Simulation summary

## Pt(111) (clean surface), Ge atom (in GeH3; bonded to 3 H, and to Pt of the surface) of the adsorbed product of the step GeH4 → GeH3* + H*, coverage 0.94 per nm²
r2SCAN ΔSCF on r2SCAN+rVV10 geometries results
remark: not checked against measurements; the program warned about the relaxation's electronic state; a 3p hole stands in for the 3d one; the product may have lower forms
XPS chemical shift of Ge 3d5/2 vs. Ge bonded to 4 H in GeH₄(g) (adsorbate-free surface work function added): -2.26 eV
initial-state Ge 3d5/2 binding energy shift (vs. Ge bound to 4 H in gaseous GeH₄, work function of the adsorbate-free surface added): 0.76 eV
final-state (FS) term of the Ge 3d5/2 CLS (ref. Ge bound to 4 H in GeH₄ gas, adsorbate-free surface WF added): -3.02 eV

## bare, unpassivated NiSi(010) (space group No. 62, Pnma setting, b shortest), Ge atom (bonded to 4 Cl, and to Si of the surface) of intact adsorbed GeCl4, coverage 0.89 per nm²
PBEsol ΔSCF on r2SCAN+rVV10 geometries results
remark: not checked against measurements; the thin slab distorts; the surface is metastable, as it has a lower form; partly dissociated, with a bond stretched by over 18%; a 3p hole stands in for the 3d one; at best metastable, as a reacted form is lower
XPS chemical shift of Ge 3d5/2 vs. Ge bonded to 4 Cl in GeCl₄(g) (adsorbate-free surface work function added): -4.14 eV

## Ir(111)-(2×2) with 0.25 ML of O in fcc sites, Ge atom (bonded to 4 Cl, and to O of the surface) of intact adsorbed GeCl4, coverage 0.98 per nm²
PBEsol ΔSCF on r2SCAN+rVV10 geometries results
remark: not checked against measurements; a 3p hole stands in for the 3d one; at best metastable, as a reacted form is lower
XPS chemical shift of Ge 3d5/2 vs. Ge bonded to 4 Cl in GeCl₄(g) (adsorbate-free surface work function added): -2.88 eV